First-principles data

* lanthanum vanadite (space group R-3c), +1.5% shear deformation between [11-20] and [1-100]: PBEsol (remark: doubtful: the cell may not be fully relaxed) average nearest-neighbor distance 2.057 Å, smallest first-neighbour distance of vanadium 1.966 Å, maximum first-shell bond length around vanadium 1.983 Å